compound	case	functional	remark	result
low-density a-InGaZnO4 model with ρ = 5.53 g·cm⁻³	O atom (bonded to 2 In, 1 Ga and 1 Zn; to 1 In, 1 Ga and 1 Zn without the defect; 3.32 Å from the defect) at an O vacancy holding one H (charge -1; as H on metal; the missing O was bonded to 2 In and 1 Ga; nearest metals In at 1.4 Å, In at 2.1 Å, Ga at 2.7 Å, Ga at 3.2 Å and Zn at 3.2 Å)	LAK on r2SCAN geometries	such values missed their lab check; a learned potential made the glass; it may ionize in a larger cell; metals trap two of the electrons, and in HSE06 such forms are almost never as stable as charge +1	quadrupole coupling C_Q of ¹⁷O 4.52 MHz
amorphous multicomponent oxide with In, Ga and Zn cations in a mole ratio of 1:2:1	O atom (bonded to 2 In and 1 Ga; 3.76 Å from the defect) at an O vacancy holding one H (charge +1; as H on metal; the missing O was bonded to 1 In, 1 Ga and 1 Zn; nearest metals Ga at 1.8 Å, In at 2.1 Å, Zn at 2.5 Å, Ga at 2.8 Å and Zn at 3.4 Å)	DFT (r2SCAN)	such values missed their lab check; a learned potential made the glass	quadrupole coupling C_Q of ¹⁷O 5.55 MHz; field-gradient asymmetry η 0.07
amorphous multicomponent oxide with In, Ga and Zn cations in a mole ratio of 2:1:1	O atom (bonded to 2 In, 1 Ga and 1 Zn; 3.89 Å from the defect) at interstitial H (charge -1; as H on metal; nearest metals In at 1.8 Å, Zn at 2.0 Å, In at 2.8 Å, In at 2.9 Å and Ga at 2.9 Å)	LAK on r2SCAN geometries	such values missed their lab check; a learned potential made the glass; usually not the lowest form at this charge	quadrupole coupling C_Q of ¹⁷O 2.46 MHz
amorphous Ga2O3	O atom (bonded to 3 Ga; 3.30 Å from the defect) at an O vacancy (charge +2; the missing O was bonded to 3 Ga; nearest metals Ga at 2.2 Å, Ga at 2.3 Å, Ga at 2.7 Å, Ga at 3.3 Å and Ga at 3.8 Å)	LAK on r2SCAN geometries	such values missed their lab check; a learned potential made the glass	quadrupole coupling C_Q of ¹⁷O 5.21 MHz